Computed values

Within PBEsol with a finer k-mesh on r²SCAN+rVV10 geometries, a shorted capacitor of wurtzite Al0.67Sc0.33N (0001) on Mo(110) and under Ti-ended TiN(111) (8 cation planes thick, ordered alloy with zigzag chains of the rarer cation, bcc Mo and rock-salt TiN strained to fit the film, abrupt single-domain model, at the bottom electrode) (remark: the same calculation in r2SCAN+rVV10 missed its lab check; the top electrode is strained by up to 5.6%; includes any change in the interface's bonding) is found to have a change in the electron barrier on polarization switching (pointing away from the electrode minus toward it) of -0.31 eV.
a shorted capacitor of polar (Pca21) Hf0.5Zr0.5O2 (001) between Ti-ended TiN(111) electrodes (8 cation planes thick, ordered alloy, rock-salt TiN strained to fit the film, abrupt single-domain model, polarization counted from cubic fluorite, with W in place of the metal of the electrode's first plane at its top interface, at the bottom electrode) was studied in PBEsol on r²SCAN+rVV10 geometries (remark: the same calculation in r2SCAN+rVV10 missed its lab check; includes any change in the interface's bonding), where its change in the electron barrier on polarization switching (pointing away from the electrode minus toward it) equals 0.49 eV.